Simulation summary

Formula  Case  Theory  Remark  Hf 4f7/2 CLS relative to Hf coordinated to 4 Cl in an isolated HfCl<sub>4</sub> molecule [eV]  Initial-state term of ΔE<sub>B</sub>(Hf 4f7/2) relative to Hf attached to 4 Cl in HfCl<sub>4</sub> gas [eV]  Final-state component ΔE<sub>final</sub> of the Hf 4f7/2 shift from Hf bonded to 4 Cl in HfCl<sub>4</sub> gas [eV]
aminated monoclinic HfO<sub>2</sub>(001) (bridging NH<sub>2</sub>: 3.8 nm⁻², bridging OH: 3.8 nm⁻²)  Hf atom (bonded to 4 Cl, and to O and N of the surface) of intact adsorbed HfCl4, θ = 0.95 nm⁻²  r²SCAN ΔSCF on r²SCAN+rVV10 geometries  not checked against measurements; the surface is metastable, as it has a lower form; less sure for a transition metal in a compound  -2.67  -1.43  -1.24